Simulation summary

Al₂Cu₃O₆ [C2/m]
functional: r²SCAN+U
largest atomic moment: 0.72 μB
magnetisation: 0.00 T
lead of parallel spins over the best other order: -8.1 meV per magnetic atom